Computed values

Task: estimate the CHGNet 0.3.0+D3(BJ) (machine-learned potential) result for MgBeGe2P4 [I-4] (-3.6% biaxial strain in the (001) plane, other dimensions held).
Answer: elastic strain energy 24.80 meV/atom and avg. in-plane stress (+ = tension) -6.030 GPa

Task: estimate the PET-OMat-S+D3(BJ) (machine-learned potential) result for Ga2MoWO8F2 [P-4m2] (+0.8% uniaxial strain along [100]).
Answer: elastic strain energy 0.416 meV/atom and uniaxial stress (tension positive) 1.278 GPa

Task: estimate the PBEsol result for AlSiCN [P3m1] (+1.2% biaxial strain in the (0001) plane).
Answer: elastic strain energy 4.731 meV/atom and avg. in-plane stress (+ = tension) 6.034 GPa

Task: estimate the PET-MAD-S 1.6 (machine-learned potential) result for MgCd₄S₅ [R3m, #160] (-3.6% biaxial strain in the (11-20) plane).
Answer: elastic strain energy 16.53 meV/atom and avg. in-plane stress (+ = tension) -2.881 GPa